We ran r²SCAN-L on monoclinic ordered Hf$_{0.5}$Ti$_{0.5}$Te$_2$ in P2/m and found that its density of electronic states g(E) within roughly 0.4 eV on either side of the Fermi level is 0.425 states/eV per atom.
We ran r2SCAN on CuAl4 in C2/m and found that its density of electronic states g(E) within roughly 0.4 eV on either side of the Fermi level is 0.340 states/eV per atom.
We ran HSEsol on orthorhombic Fe$_2$CoNi$_2$Ir$_7$ in Cmm2 (superlattice, 2/2 stacking) and found that its density of electronic states g(E) within roughly 0.4 eV on either side of the Fermi level is 0.579 states/eV per atom, its near-E$_F$ spin polarization is 6.05 % and its max. atomic spin moment m$_s$ is 3.461 μB.
When rhombohedral Zr$_3$Ta$_3$Al$_2$ in R32 is calculated with r2SCAN, the density of electronic states g(E) within roughly 0.4 eV on either side of the Fermi level is 1.127 states/eV per atom.
We ran LDA on tetragonal W$_2$B in I4/mcm and found that its density of electronic states g(E) within roughly 0.4 eV on either side of the Fermi level is 0.554 states/eV per atom.
When trigonal NbSeS in P3m1 (superlattice, 2/2 stacking) is calculated with r²SCAN+D3(BJ), the density of electronic states g(E) within roughly 0.4 eV on either side of the Fermi level is 0.529 states/eV per atom.
We ran PBEsol on UPt4Sn in F-43m and found that its density of electronic states g(E) within roughly 0.4 eV on either side of the Fermi level is 1.415 states/eV per atom, its near-E$_F$ spin polarization is 64.89 % and its max. atomic spin moment m$_s$ is 1.893 μB.
When tetragonal Fe$_4$RbKSe$_4$ in P4/mmm (superlattice, 1/1 stacking) is calculated with PBEsol, the density of electronic states g(E) within roughly 0.4 eV on either side of the Fermi level is 0.651 states/eV per atom, the near-E$_F$ spin polarization is 16.91 % and the max. atomic spin moment m$_s$ is 2.711 μB.